DFT results

MACE-MPA-0 (machine-learned potential) gives tetragonal Pb₂AlNbO₆ (P4/mmm) a B0 of 166 GPa.
DFT-r2SCAN gives BaMg3Te4 (P4/mmm) a me* of 0.22 m0.
DFT-r2SCAN predicts that Rb2CdF4 (I4/mmm) (-0.8% biaxial strain in the (001) plane) has a low-frequency dielectric constant of 9.6.
CHGNet 0.3.0+D3(BJ) (machine-learned potential) gives wurtzite zinc sulfide (+1% biaxial strain in the (10-10) plane) an E(ε) − E(0) of 1.285 meV/atom and an average in-plane normal stress (+ tensile, − compressive) of 0.996 GPa.
rVV10 predicts that trigonal NbWS₃Se (P3m1) has a near-Fermi-level density of states (DOS, window half-width ≈ 0.2 eV) of 0.522 states/eV per atom, a G_VRH of 29.30 GPa, an E_Hill of 74.67 GPa, a C11 of 181.7 GPa, a C12 of 52.98 GPa and a C13 of 12.29 GPa.
DFT-r2SCAN gives orthorhombic AgTaPt₂ (Pmm2) a mass density of 17.50 g cm⁻³, a mean nearest-neighbour distance of 2.805 angstrom, a lattice parameter a of 2.805 angstrom, a b of 4.668 angstrom, a cell parameter along the c axis of 4.920 angstrom and an average nearest-neighbor distance at the 12-coordinate Ag site of 2.834 angstrom.
DFT-r2SCAN predicts that cubic In₃GaBi₄ (P4̄3m) has a lowest zone-center optical phonon frequency (negative if imaginary) of 23.37 cm-1.
r²SCAN+rVV10 predicts that monoclinic CaGeBr₄ (C2/m) has a me* of 0.49 m0.
RPA@r²SCAN gives cubic HfNb (Fd3̄m) (remark: doubtful: it includes the strain energy of another functional's geometry) a formation energy from the elements of 0.14 eV atom⁻¹.
DFT-r2SCAN predicts that Mg2Sc2Au4B (I4/mmm) (on the lattice of Mg2Sc2Ir4B) has a near-Fermi-level density of states (DOS, window half-width ≈ 0.2 eV) of 0.499 states/eV per atom.
PET-MAD-S 1.6+D3(BJ) (machine-learned potential) predicts that HgPbCl6 (R-3) has a cell volume per atom of 25.9 A^3/atom.
DFT-r2SCAN gives orthorhombic SrMgZn₂H₇F (Amm2) a calculated band gap of 0.87 eV.
BEEF-vdW predicts that Hf2TiN2 (R-3m) has a cell volume per atom of 13.2 A^3/atom.
PET-MAD-S 1.6 (machine-learned potential) predicts that triclinic AlGaNP (P1) has a cell volume per atom of 15.2 A^3/atom.
DFT-r2SCAN predicts that monoclinic InGa₂BSb₃P (Cm) (+1% biaxial strain in the (010) plane) has a lowest zone-center optical phonon frequency (negative if imaginary) of 37.65 cm-1.
vdW-DF3-opt1 predicts that trigonal CdZn₅S₃Te₃ (P3m1) has a cell volume per atom of 24.6 A^3/atom.